Compound  Symmetry  System  Functional  Result
Au2Sn2Te3  #64  -  PBEsol  D(E) averaged from about 0.4 eV below to about 0.4 eV above E_F 0.235 states/eV per atom
Ti4VGe3  #140  +2.4% strain applied along the [110] axis  PBEsol  D(E) averaged from about 0.4 eV below to about 0.4 eV above E_F 0.893 states/eV per atom; E_strained − E_unstrained 7.232 meV atom⁻¹; tension-positive uniaxial stress 6.438 GPa
VPt3Se4Te4  #156  in the ferromagnetic phase  HSE06+D3(BJ)  D(E) averaged from about 0.4 eV below to about 0.4 eV above E_F 0.190 states/eV per atom; spin polarization near E_F 16.91 %; maximum local spin moment 1.976 μ_B
RuPtNi4Si6  #25  -  HISS+SOC  D(E) averaged from about 0.4 eV below to about 0.4 eV above E_F 0.144 states/eV per atom
TiMoSi6C8  #160  -  r²SCAN  D(E) averaged from about 0.4 eV below to about 0.4 eV above E_F 0.139 states/eV per atom
UCo3  R-3m  +4.5% biaxial strain in the (0001) plane  HSE06  D(E) averaged from about 0.4 eV below to about 0.4 eV above E_F 0.845 states/eV per atom
NbAuGa  P-6m2  -  PBEsol  D(E) averaged from about 0.4 eV below to about 0.4 eV above E_F 0.624 states/eV per atom; modulus of rigidity (Hill average) 72.49 GPa; isotropic Young's modulus in the Voigt–Reuss–Hill (VRH) scheme 191.5 GPa; elastic stiffness c11 284.0 GPa; elastic stiffness c12 164.9 GPa; elastic stiffness c13 117.4 GPa
VSn4S10  #164  -  rMS-RPBEl  D(E) averaged from about 0.4 eV below to about 0.4 eV above E_F 0.189 states/eV per atom; spin polarization near E_F 86.82 %; maximum local spin moment 1.474 μ_B
Cu9In2Ge  P4/mmm  -1% biaxial strain in the (110) plane  r²SCAN  D(E) averaged from about 0.4 eV below to about 0.4 eV above E_F 0.292 states/eV per atom; E_strained − E_unstrained 1.964 meV atom⁻¹; average in-plane stress (σ_xx + σ_yy)/2 (tensile > 0) -2.326 GPa
NpNi2Pb2  I4/mmm  -  r²SCAN  D(E) averaged from about 0.4 eV below to about 0.4 eV above E_F 1.052 states/eV per atom; spin polarization near E_F 23.05 %; maximum local spin moment 4.133 μ_B
ordered CdSn0.5Ge0.5Sb2  #40  -  PBEsol  D(E) averaged from about 0.4 eV below to about 0.4 eV above E_F 0.255 states/eV per atom
LiCa5Ag5Sn  #44  -  HSE06  D(E) averaged from about 0.4 eV below to about 0.4 eV above E_F 0.438 states/eV per atom
Rh3Ni3Ag2Al8  #123  fixed Rh3Ni3Cu2Al8 cell  PBEsol  D(E) averaged from about 0.4 eV below to about 0.4 eV above E_F 0.391 states/eV per atom
Cr3NbZr2N6  #156  -  r²SCAN  D(E) averaged from about 0.4 eV below to about 0.4 eV above E_F 0.256 states/eV per atom; spin polarization near E_F -10.39 %; maximum local spin moment 2.393 μ_B
Ba6NiZn  #163  -  BEEF-vdW  D(E) averaged from about 0.4 eV below to about 0.4 eV above E_F 1.238 states/eV per atom
Mg6WO8  Fm-3m  -  r²SCAN  D(E) averaged from about 0.4 eV below to about 0.4 eV above E_F 0.480 states/eV per atom; modulus of rigidity (Hill average) 97.14 GPa; isotropic Young's modulus in the Voigt–Reuss–Hill (VRH) scheme 238.4 GPa; elastic stiffness c11 247.5 GPa; elastic stiffness c12 94.70 GPa; elastic stiffness c44 114.1 GPa